Simulation summary

[TM] In3Au2SbP4 [Cm] (remark: doubtful: it includes the strain energy of another functional's geometry): energy of mixing from In3Au2Sb5 and In3Au2P5 in the C2/m structure = 8.508 meV/atom